Simulation summary

crystal	case	theory	remark	mean O–Hf bond distance between adsorbate and surface [Å]	mean Bader charge summed over the atoms of a molecule's largest adsorbed fragment [e]	change in the cell's dipole moment from the uninhibited surface (positive if its positive end points outward) [e Å]
amorphous HfO2 with 6.7 OH per nm²	inhibitor layer of methanesulfonic acid (bound by MeSO3H + OH* → CH3SO3* + H2O), 1.19 nm² cell, 0.8 molecules per nm²	r2SCAN+rVV10	one patch of a glass that a learned potential made	2.26	-0.79	0.16